Calculated properties

| crystal | space group | system | theory | remark | result |
|---|---|---|---|---|---|
| Cr3O5 | C2/c | - | r²SCAN+U | - | incompressibility 214 GPa |
| tetragonal MnFeAs | P4/nmm | - | r2SCAN | - | incompressibility 97 GPa |
| CrGe2O6 | P4_2/mnm | - | r²SCAN+U | - | formation energy per atom -1.9 eV per atom |
| NbVTe2 | P2/c | - | r²SCAN+rVV10 | - | D_calc 7.14 g/cm³; signed distance to the hull of all other phases (positive above) 163 meV per atom; E_coh 4.59 eV per atom |
| DyCoGe | Pnma | - | r2SCAN | - | formation energy per atom -0.7 eV per atom |
| SnSi5 | P4/nmm | - | r2SCAN | - | D_calc 2.59 g/cm³; signed distance to the hull of all other phases (positive above) 306 meV per atom; E_coh 4.13 eV per atom; Fermi-level density of states 0.05 per eV per atom |
| NaTcO(AsO4) | C2/c | - | Slack's formula on r²SCAN's elastic constants | - | Slack-model lattice thermal conductivity κ_L at 300 K 4.7 W m-1 K-1 |
| ScCoPdSn | P4/nmm | - | r2SCAN | the magnetic order is undecided | largest local moment 1.52 μB; μ_0M 0.24 T; spin polarization ratio at the Fermi energy (absolute value) 34 %; magnetic energy difference ΔE = E_other − E_FM (lowest-energy other order) 0.0 meV per magnetic atom |
| In7Ge3 | P-3m1 | - | r2SCAN | - | formation energy per atom 0.0 eV per atom |
| CrNb11N6 | Cm | double counting: following, bands: pbesol, kelvin: 600 | PBEsol+DMFT at 600 K, paramagnetic | - | paramagnetic DMFT band gap 0.0 eV; mass enhancement m*/m from DFT+DMFT 1.50; Sommerfeld parameter γ per f.u. in dynamical mean-field theory (DMFT) 30.8 mJ/(mol K²); local magnetic moment at long times in dynamical mean-field theory 1.32 μB; instantaneous local moment from dynamical mean-field theory 2.43 μB |
| SrInAlO4 | Pnma | - | r²SCAN+rVV10 | - | calculated minimum direct band gap 3.19 eV |
| FeNbO2F4 | P2_1 | - | r²SCAN+U+rVV10 | - | total magnetic moment per atom 0.0 Bohr magnetons per atom |
| KNa2VO4 | I-42m | - | r2SCAN | - | calculated band gap 4.3 eV |
| Fe2Pd3CuAl6 | Immm | - | r2SCAN | - | total magnetic moment per atom 0.0 Bohr magnetons per atom |
| MgV2O3 | I4/mmm | - | r²SCAN+U | - | volume 10 Å³/atom |
| Ba2Sb2Te5 | P2_1 | - | r2SCAN | - | formation energy per atom -1.0 eV per atom |
| Fe2MoO6 | R3m | - | HSE06 | - | calculated band gap 3.4 eV |
| Y2Rh3AuHg2 | Pmmm | - | a learned potential, Reuss's bound at 300 K, on a structure that the potential relaxed and DFT didn't | - | Reuss bulk modulus at 300 K from a machine-learning interatomic potential 130.9 GPa |
| ScMoBe4 | P6_3/mmc | - | r2SCAN | - | largest local moment 0.71 μB; μ_0M 0.00 T; spin polarization ratio at the Fermi energy (absolute value) 0.00 %; magnetic energy difference ΔE = E_other − E_FM (lowest-energy other order) -19 meV per magnetic atom |
| Al3VO7 | R3m | (01-12) surface | r2SCAN | - | surface formation energy 1.4 J m-2 |
| BaThZr2ON4 | P4/mmm | - | HSE06 | - | calculated minimum direct band gap 1.34 eV |
| K2MnTe2 | Ibam | - | r²SCAN+rVV10 | - | largest local moment 4.28 μB; μ_0M 0.00 T; magnetic energy difference ΔE = E_other − E_FM (lowest-energy other order) -132 meV per magnetic atom |
| MoAu5P4 | P4/mmm | - | r²SCAN+rVV10 | - | largest local moment 0.44 μB; μ_0M 0.00 T; spin polarization ratio at the Fermi energy (absolute value) 0.00 %; magnetic energy difference ΔE = E_other − E_FM (lowest-energy other order) -23 meV per magnetic atom |
| Co2Pd3Zn4 | P-3m1 | - | r²SCAN+DMFT at 600 K with a fixed double counting | - | magnetic-ion character at the poorer band edge in DMFT, set to 0 if gapless or if a wide band determines the gap 0.00 % |
| TiW2Mn | F-43m | double counting: fixed, bands: r2scan, kelvin: 600 | r²SCAN+DMFT at 600 K with a fixed double counting, paramagnetic | - | paramagnetic DMFT band gap 0.0 eV; mass enhancement m*/m from DFT+DMFT 1.20 |
| SrRu2S5 | C2/m | - | r2SCAN | - | volume 21 Å³/atom |
| Mn5O8 | P4_332 | - | r²SCAN+U | - | total magnetic moment per atom 0.7 Bohr magnetons per atom |
| MnGeTeO6 | P-31c | - | HSE06+D3 | - | total magnetic moment per atom 0.0 Bohr magnetons per atom |
| Bi2Sn2O5 | P-1 | - | r²SCAN+rVV10 | - | D_calc 8.16 g/cm³; signed distance to the hull of all other phases (positive above) 63 meV per atom; E_coh 4.42 eV per atom; Fermi-level density of states 0.08 per eV per atom |
| Mn2Co4Ga | Pmmn | - | r2SCAN | - | volume 12 Å³/atom |
| Cu5Si2S | I4/mmm | - | r2SCAN | - | total magnetic moment per atom 0.0 Bohr magnetons per atom |
| palmierite-type Ba3Nb2O8 | R-3m | - | r2SCAN | - | formation energy per atom -3.2 eV per atom |